r2SCAN+SOC run on trigonal BaZrPd2Sb2 [P-3m1, No. 164], (11-20) surface, 9.1 Å slab (remark: doubtful: it includes the strain energy of another functional's geometry) finished: E_surf = 0.84 J m⁻²
N12 run on orthorhombic ScGa2N3 [Cmc21, No. 36], (1 1 0) surface, 9.7 Å slab (remark: doubtful: it includes the strain energy of another functional's geometry) finished: E_surf = 1.40 J m⁻²
r²SCAN run on TiSe2 [Fd-3m], (001) surface, 12.6 Å film finished: E_surf = 0.39 J m⁻²
PET-OMat-S (machine-learned potential) run on tetragonal FeIr3Ga2 [P4/mmm, No. 123], (1 0 1) surface, 8.5 Å slab finished: E_surf = 2.10 J m⁻²
r2SCAN+rVV10 run on PbTe3 [P4/nmm], (100) surface, 8.9 Å film (remark: doubtful: it includes the strain energy of another functional's geometry) finished: E_surf = 0.33 J m⁻²
r2SCAN+SOC run on tetragonal RbMgAgTe2 [I-4m2, No. 119], (1 0 0) surface, 13.4 Å slab (remark: doubtful: it includes the strain energy of another functional's geometry) finished: E_surf = 0.33 J m⁻²
PET-OMat-S (machine-learned potential) run on triclinic BaAs2Te2Se6 [P-1, No. 2], (1 1 0) surface, 13.0 Å slab finished: E_surf = 0.10 J m⁻²
GGA-PBEsol run on monoclinic AgCuSnTe3 [P21/m, No. 11], (0 1 0) surface, 6.4 Å slab finished: E_surf = 0.41 J m⁻²
vdW-DF-C09 run on tetragonal Pt2Ni [I41/amd, No. 141], (0 0 1) surface, 17.1 Å slab (remark: doubtful: it includes the strain energy of another functional's geometry) finished: E_surf = 2.90 J m⁻²
r2SCAN+rVV10 run on tetragonal ScZrGe [P4/nmm, No. 129], (0 0 1) surface, 15.0 Å slab (remark: doubtful: it includes the strain energy of another functional's geometry) finished: E_surf = 1.16 J m⁻²
GGA-PBEsol run on orthorhombic LiSrAs [Pnma, No. 62], (0 1 0) surface, 6.7 Å slab finished: E_surf = 0.77 J m⁻²
r2SCAN+D4 run on tetragonal lithia [P42/mnm, No. 136], (1 0 1) surface, 10.0 Å slab finished: E_surf = 0.98 J m⁻²